an additional B atom in a-TaN (mean over cells) was studied in r2SCAN on a learned potential's geometries (remark: a learned potential made the glass), where its mean hop length along the easiest endless path equals 1.2 Å.